First-principles data

1. 1T-HfTe2 in P-3m1, neutral Hf vacancy, Hf-rich: r2SCAN+rVV10 defect formation energy 4.88 eV
2. YCo2In in Pmma, neutral Y vacancy, Y-rich: r²SCAN defect formation energy 2.55 eV
3. Sr3MgGeN4 in #52, neutral missing Ge atom, Ge-rich: r²SCAN defect formation energy 5.37 eV
4. Ag2BeSiTe4 in #82, neutral missing Te atom, Te-rich: r2SCAN+rVV10 defect formation energy 2.13 eV
5. SrTiO3 in Imma, neutral O vacancy, site 8g at 0.25 0.51 0.25, O-rich: r²SCAN defect formation energy 5.06 eV
6. MoCoB in #62, neutral missing Co atom, Co-rich: r²SCAN defect formation energy 2.13 eV
7. Ag2CdSnSe2S2 in #42, neutral missing Cd atom, Cd-rich: r2SCAN+rVV10 defect formation energy 2.49 eV
8. ordered In1.5Ga0.5O3 in #206, neutral missing O atom, O-rich: r²SCAN defect formation energy 4.15 eV
9. Pd2ZrGa in Fm-3m, neutral Pd vacancy, Pd-rich: r²SCAN (remark: Another defect let the crystal relax to a form that is 8 meV per atom lower, so the crystal may be unstable, though in a metal so small a gain may come from the sampling of k-points) defect formation energy 0.97 eV
10. Mn5Ge2 in Ibam, neutral Mn vacancy, site 4a at 0 0 0.25, Mn-rich: r²SCAN defect formation energy 0.56 eV
11. CoCO3 in R-3c, neutral Co vacancy, Co-rich: r2SCAN+U defect formation energy 5.15 eV
12. Ba3ZnSb2O9 in #194, neutral missing Ba atom, 4f (1/3, 2/3, z) with z = 0.09, Ba-rich chemical potentials: r²SCAN defect formation energy 9.96 eV
13. ZrMo2O8 in C2/m, neutral Mo vacancy, Mo-rich: r2SCAN+rVV10 defect formation energy 12.07 eV
14. double perovskite La2NiRuO6, neutral missing La atom, La-rich: r2SCAN+U defect formation energy 8.21 eV
15. BaAgF6 in P-1, neutral Ba vacancy, Ba-rich: r²SCAN defect formation energy 13.39 eV
16. Sr8Co8O23 in #107, neutral missing O atom, O-rich chemical potential, lattice site 8c, frac. coords. [0.12, 0.12, 0.71]: r2SCAN+U defect formation energy -0.06 eV
17. alpha-bismuth tetratitanate, neutral missing Bi atom, Bi-rich: r²SCAN defect formation energy 5.75 eV
18. BaY2O4 in Pnma, neutral Ba vacancy, Ba-rich: r²SCAN defect formation energy 7.90 eV
19. Gd2GeO5 in #14, neutral missing Ge atom, Ge-rich: r²SCAN defect formation energy 8.01 eV
20. Cu2MgSiTe4 in #121, neutral missing Te atom, Te-rich: r2SCAN+rVV10 defect formation energy 2.60 eV
21. M-niobium(V) oxide, neutral missing O atom, Wyck. 8h, x/a = 0.07, y/b = 0.07, z/c = 0, O-rich chemical potentials: r²SCAN defect formation energy 2.82 eV
22. Hf6NiSb2 in #189, neutral missing Sb atom, Sb-rich: r²SCAN defect formation energy 4.39 eV
23. ZrSnTe in P4/nmm, neutral Te vacancy, Te-rich: r²SCAN defect formation energy 3.25 eV
24. vanadium dioxide(B), neutral missing O atom, Wyckoff 4i, x = 0.13, y = 0, z = 0.51, oxygen-rich growth: r2SCAN+U defect formation energy 3.19 eV
25. InSiTe in R-3m, neutral Si vacancy, Si-rich: r2SCAN+rVV10 defect formation energy 1.04 eV
26. orthorhombic Mn2B in Fddd, neutral Mn vacancy, site 16f at 0.12 0.29 0.12, Mn-rich: r²SCAN defect formation energy 2.45 eV
27. V2CAs in P63/mmc, neutral V vacancy, V-rich: r²SCAN defect formation energy 3.00 eV
28. silver thioarsenate in #31, neutral missing Ag atom, Wyckoff position 4b (0.23, 0.31, 0.46), in the Ag-rich limit: r²SCAN defect formation energy 0.82 eV
29. La4As3 in I-43d, neutral As vacancy, As-rich: r2SCAN+rVV10 defect formation energy 4.47 eV
30. calcium thiogallate in #66, neutral missing Ga atom, Ga-rich: r²SCAN defect formation energy 5.05 eV
31. Li8TaNb7O24 in #146, neutral missing Ta atom, Ta-rich: r²SCAN defect formation energy 14.63 eV
32. Ta6S in #2, neutral missing Ta atom, Wyckoff 2i, x = 0.0, y = 0.37, z = 0.29, tantalum-rich growth: r²SCAN defect formation energy 2.89 eV